[HSE06-D3(BJ)//r2SCAN+rVV10] α-AlF3(01-12) with one added AlF3 unit, reaction Al(tfac)2* + F* → AlF(tfac)2(g) (tfac = trifluoroacetylacetonate) at the added Al atom (originally bonded to 5 F), 1.92 nm² cell (remark: not checked against measurements): desorption energy of the etch product = 3.40 eV
[RPBE//r2SCAN+rVV10] fluorinated m-HfO2(-111), F areal density 18.3 × 10¹⁴ cm⁻², reaction Hf* + 4 F* → Hf vacancy + HfF4(g) at a top Hf atom (originally bonded to 6 F; already out on the surface, 6.3 Å from its lattice site), for a reconstructed variant of the surface, lateral cell area 1.31 nm² (remark: not checked against measurements; the surface has many rebuilt forms, and lower ones may exist; the surface is metastable, as it has a lower form): desorption energy of the etch product = 0.91 eV
[ωB97M-V//r2SCAN+rVV10] β-ZrF4(100) with one added ZrF4 unit, reaction Zr(OH)4* → Zr(OH)4(g) at the added Zr atom (originally bonded to 6 F), 1.54 nm² cell (remark: not checked against measurements): desorption energy of the etch product = 3.39 eV
[HSE06-D3(BJ)//r2SCAN+rVV10] β-ZrF4 (-111) surface, reaction Zr(NMe2)4* → Zr vacancy + Zr(NMe2)4(g) at a top Zr atom (originally bonded to 6 F), cell area 1.80 nm² (remark: not checked against measurements; a state may be metastable): desorption energy of the etch product = 2.76 eV
[RPBE//r2SCAN+rVV10] (100) surface of δ-ZnCl2, reaction Zn(SMe2)* + 2 Cl* → Zn vacancy + ZnCl2(SMe2)(g) at a top Zn atom (originally bonded to 4 Cl), cell area 1.82 nm² (remark: not checked against measurements): desorption energy of the etch product = 0.68 eV
[HSE06-D3(BJ)//r2SCAN+rVV10] CoCl2 (10-14), reaction Co(OH)2* → Co vacancy + Co(OH)2(g) at a top Co atom (originally bonded to 5 Cl), cell area 1.49 nm² (remark: not checked against measurements; a structure isn't fully relaxed): desorption energy of the etch product = 3.80 eV
[rev-vdW-DF2//r2SCAN+rVV10] clean (010) facet of β-Ga2O3, reaction GaCl3(CO)* + 3 H* (on O) → Ga vacancy holding 3 H + GaCl3(CO)(g) at a top Ga atom (originally bonded to 3 O), cell area 1.37 nm² (remark: not checked against measurements; a state may be metastable; the surface is metastable, as it has a lower form): desorption energy of the etch product = 2.66 eV
[r2SCAN+rVV10] β-PbF2 (111) surface, reaction Pb(NMe2)2* → Pb vacancy + Pb(NMe2)2(g) at a top Pb atom (originally bonded to 7 F), cell area 1.35 nm² (remark: not checked against measurements; may include a rearrangement of the surface; the vacancy's form may be peculiar to r2SCAN+rVV10): desorption energy of the etch product = 1.84 eV
[r2SCAN+rVV10] YF3 (010) with one YF3 unit added, reaction YCl2* + F* → YFCl2(g) at the added Y atom (originally bonded to 6 F), cell area 1.66 nm² (remark: not checked against measurements): desorption energy of the etch product = 3.17 eV
[ωB97M-V//r2SCAN+rVV10] LaCl3 (10-10), reaction La(THF)2* + 3 Cl* → La vacancy + LaCl3(THF)2(g) at a top La atom (originally bonded to 8 Cl), cell area 1.96 nm² (remark: not checked against measurements; a state may be metastable): desorption energy of the etch product = 4.88 eV
[r2SCAN+rVV10] amorphous HfOF2, reaction Hf(acac)* + 3 F* → Hf vacancy + HfF3(acac)(g) at a top Hf atom (originally bonded to 6 F), 1.39 nm² cell (remark: not checked against measurements; one site of one small amorphous model): desorption energy of the etch product = 3.28 eV
[RPBE//r2SCAN+rVV10] LaF3 (0001), reaction La(acnac)2* + F* → La vacancy + LaF(acnac)2(g) (acnac = 4-iminopent-2-en-2-olate) at a top La atom (originally bonded to 9 F), cell area 1.33 nm² (remark: not checked against measurements; a state may be metastable): desorption energy of the etch product = 1.01 eV
[HSE06-D3(BJ)//r2SCAN+rVV10] CuCl(110), reaction Cu(DME)* + Cl* → Cu vacancy + CuCl(DME)(g) (DME = 1,2-dimethoxyethane) at a top Cu atom (originally bonded to 3 Cl), 1.60 nm² cell (remark: not checked against measurements; the whole slab distorted, so it may not be the real surface): desorption energy of the etch product = 2.33 eV
[ωB97M-V//r2SCAN+rVV10] pristine CaO(100) surface, reaction Ca(OCH3)2* + 2 H* (on O) → Ca vacancy holding 2 H + Ca(OCH3)2(g) at a top Ca atom (originally bonded to 5 O), cell area 1.37 nm² (remark: not checked against measurements): desorption energy of the etch product = 4.23 eV
[RPBE//r2SCAN+rVV10] amorphous GaF3 (a-GaF3), reaction Ga(PMe3)2* + 3 F* → Ga vacancy + GaF3(PMe3)2(g) at a top Ga atom (originally bonded to 5 F), cell area 1.39 nm² (remark: not checked against measurements; one site of one small amorphous model): desorption energy of the etch product = 1.23 eV
[HSE06-D3(BJ)//r2SCAN+rVV10] NiCl2(10-14) with one added NiCl2 unit, reaction Ni(OCH3)* + Cl* → NiCl(OCH3)(g) at the added Ni atom (originally bonded to 4 Cl), 1.44 nm² cell (remark: not checked against measurements): desorption energy of the etch product = 1.78 eV